At the AM05 level, MnFeNi2 in Pmmm (-1% biaxial strain in the (001) plane) shows a net magnetic moment μ of 0.00 μB/atom. According to r2SCAN meta-GGA, orthorhombic CrLa3O6 in #36 has a net magnetic moment μ of 0.30 μB/atom. According to HSEsol, a freestanding sheet of NiAsS3 (keeping the NiPS3 lattice) has a net magnetic moment μ of 0.40 μB/atom. At the r2SCAN meta-GGA level, tetragonal Bi2NiCoCa in #119 shows a net magnetic moment μ of 0.34 μB/atom. At the r2SCANh level, VBr2 in P-3m1 (on the lattice of VI2) shows a net magnetic moment μ of 1.00 μB/atom. According to HSE06 hybrid DFT, orthorhombic CrYKO3 in #44 (remark: not the ground state) has a net magnetic moment μ of 0.67 μB/atom. At the PBE+U level, hexagonal Ag9GdMg2 in #194 shows a net magnetic moment μ of 0.00 μB/atom. At the DFT-LDA level, orthorhombic NiFe3O4 in #47 (under biaxial strain of +2% in the (001) plane, other dimensions fixed) (remark: doubtful) shows a net magnetic moment μ of 1.74 μB/atom.